Simulation summary

compound & space group & functional & remark & E_f [eV per atom] \\
\hline
InYK2O4 & P2/m & vdW-DF-cx & - & -2.32 \\
GaPt5P & P4/mmm & DFT-HSE06 & - & -0.65 \\
Y6Zn2Al3In & I4mm & DFT-r2SCAN & - & -0.48 \\
NbWC & P-3m1 & optB86b-vdW & - & -0.33 \\
Na3SbS2Se2 & Fmm2 & WC & doubtful: it includes the strain energy of another functional's geometry & -0.75 \\
CuAuCs2Se2 & C2/m & DFT-r2SCAN & - & -0.89 \\
K3BAsP & Cc & DFT-r2SCAN & - & -0.53 \\
Sc3In3Sn2GeAl3 & P-1 & DFT-HSE06 & - & -0.33 \\
Ru6GeSi2 & P-6 & BEEF-vdW & - & -0.21 \\
SrMnIrP2 & I-4m2 & DFT (LDA) & doubtful: it includes the strain energy of another functional's geometry & -0.90 \\
PtHf2S3Se3 & P3m1 & optB88-vdW & doubtful: it includes the strain energy of another functional's geometry & -1.14 \\
B7NP6 & I-4m2 & DFT-PBEsol & - & -0.37 \\
ZnCa2O3 & P-3m1 & DFT (LDA) & - & -2.79 \\
RbK4F5 & C2/m & r2SCAN+rVV10 & - & -2.95 \\
GaInCu2Se2S2 & Fmm2 & DFT-HSE06 & - & -0.64 \\
Al4La4SeS & C2/m & TPSS & doubtful: it includes the strain energy of another functional's geometry & -1.12 \\